Calculated properties

When a pair made of N at the O position and Si at the Hf position in ferroelectric orthorhombic hafnium dioxide (charge 0, spin 1/2, on the O site with 3 Hf at a mean 2.10 Å, about C1 symmetry, nucleus: Hf with 6 O at 2.10 to 2.22 Å and 1 N at 2.24 Å, 2.24 Å from the atom with the most spin) is calculated with HSE06 hybrid DFT (remark: this charge is never the stable one; the electron may be partly the host's own), the N↑ − N↓ in the atom's Voronoi cell is -0.003 electrons, the s-orbital spin population in the atom's PAW sphere is -0.001 electrons, the l = 1 component of the spin population in the atom's PAW sphere is -0.001 electrons and the N_d↑ − N_d↓ in the atom's PAW sphere is -0.005 electrons.

We ran HSE06 hybrid DFT on Ti on Si's site next to interstitial F in 4H-SiC (P63mc) (4H polytype, charge 0, spin 1/2, on the quasi-cubic site of Si, about Cs symmetry, nucleus: Si with 4 C at 1.81 to 1.96 Å and 1 Ti at 2.58 Å, 2.58 Å from the atom with the most spin) (remark: this charge is never the stable one) and found that its N↑ − N↓ in the atom's Voronoi cell is 0.035 electrons, its l = 1 component of the spin population in the atom's PAW sphere is -0.003 electrons and its N_d↑ − N_d↓ in the atom's PAW sphere is 0.016 electrons.